Calculated properties

formula & space group & case & functional & remark & result \\
\hline
low-density amorphous SiO₂ & - & one H2O molecule, at the bottleneck of one simulation cell, centered 3.04 Å from the nearest atom of the unperturbed glass, shortest guest–host contact H···O 2.51 Å & PBE0-D3(BJ) on r2SCAN+rVV10 geometries & not checked against measurements; the glass is a bond-switching model; one of the path's saddles is unconfirmed, so the barrier may be too low; a lower path may be missing & percolation barrier for permeation through the glass, measured from the free gas -0.26 eV; migration barrier from the lowest-energy site to the highest saddle point on the most favorable path through the glass 0.22 eV \\
molybdenum monophosphide & P6̄m2, no. 187 & unsupported (0001) film with a thickness of 3.02 nm, made, 19-atomic-layer slab, P termination on both surfaces, 300 K, current ∥ [112̄0] & DFT (r2SCAN) & not checked against measurements & width-normalized ballistic conductance at ΔE_F = -0.2 eV 20.0 G₀/nm; width-normalized ballistic conductance at ΔE_F = -0.1 eV 19.6 G₀/nm; width-normalized ballistic conductance at ΔE_F = +0.1 eV 22.5 G₀/nm; width-normalized ballistic conductance at ΔE_F = +0.2 eV 22.9 G₀/nm \\
non-crystalline In–Ga–Zn oxide with [In]:[Ga]:[Zn] = 1:3:6 & - & Zn atom (bonded to 4 O at 1.89 to 2.05 Å), pristine, quenched model 3 & DFT (r2SCAN) & such values missed their lab check; a learned potential made the glass & ⁶⁷Zn quadrupolar coupling constant C_Q 15.1 MHz; EFG asymmetry parameter η 0.39 \\
the reaction CH3CH* → CH3* + CH* on Ru(10-15) & - & - & rev-vdW-DF2 & this method missed its lab check & E_a from the adsorbed reactant 0.88 eV \\
gaseous Zr(NH2)2 & - & name: diamidozirconium & ωB97M-V//ωB97X-D3(BJ) & not checked against measurements; a ground state's spin is unsure; spin-contaminated & IP_ad 5.98 eV; EA_v 0.36 eV; adiabatic electron affinity E_ea 0.49 eV \\
amorphous InGaZnO₄ with 6.9 OH groups/nm² & - & F atom (bonded to Mo; accepting an H bond from O; one of 4 alike) of intact adsorbed MoF6, 0.86 nm⁻² coverage & PBEsol ΔSCF on r2SCAN+rVV10 geometries & not checked against measurements; one small patch, and a learned potential made the glass; the surface is metastable, as it has a lower form; at best metastable, as a reacted form is lower; a bond of the surface opens & F 1s binding energy shift relative to F bonded to Mo in gas-phase MoF₆ -3.63 eV \\
amorphous Al2O3 with 7.2 OH per nm² & - & reaction O-H* + Mo(NMe2)4 → O-Mo(NMe2)3* + HNMe2 (Mo(NMe2)4 = tetrakis(dimethylamido)molybdenum) at a full inhibitor layer of aniline (bound by aniline + OH* → C6H6N* + H2O; 4.5 per nm²), 1.11 nm² cell & optB88-vdW//r2SCAN+rVV10 & not checked against measurements; from a constrained structure, not a true saddle; its electronic state is in doubt; one patch of a glass that a learned potential made; other bonds change too; the slab has a lower form & apparent activation energy relative to the separated reactants 10.59 eV; activation barrier from the adsorbed state 11.46 eV; change in transition-state energy on inhibition, inhibited minus uninhibited, most favourable site on each surface 11.82 eV \\
amorphous HfO₂ with 6.7 OH/nm² & - & reaction O-H* + GeH4 → O-GeH3* + H2, 1.19 nm² slab cell, gas phase at 10 Pa & transition-state theory on ωB97M-V//r2SCAN+rVV10 & r2SCAN+rVV10 missed its lab check on sticking probabilities; one patch of a glass that a learned potential made & log10(net TOF / s⁻¹) at 150 °C, without competing reactions -13.6; log10(net TOF / s⁻¹) at 250 °C, without competing reactions -10.9; log10(net TOF / s⁻¹) at 350 °C, without competing reactions -9.1; log10(net TOF / s⁻¹) at 450 °C, without competing reactions -7.7 \\